{"compound": "HfO2", "space_group": "Pca21", "system": "Mn migration by the interstitial mechanism, path: the lowest for long-range travel along one line, charge +3", "method": "GGA-PBEsol", "remark": "depends on the cell's size; the supercell may bias an open shell's anisotropy; not checked against measurements", "lowest principal value of the elastic dipole difference, saddle point minus orientation-averaged ground state (positive = expansive) [eV]": -8.1, "intermediate principal value of the saddle-point elastic dipole tensor relative to the orientation-averaged ground state (positive = expansive) [eV]": 4.6, "max. principal value of the migration dipole tensor, transition state minus orientational average of the ground state (> 0 for expansion) [eV]": 32.2}